## gas-phase dissociation Ca(allyl)2 → Ca(allyl) + allyl
r²SCAN-D4//ωB97X-D3(BJ) results
remark: not checked against measurements
ΔE_diss(0 K): 2.43 eV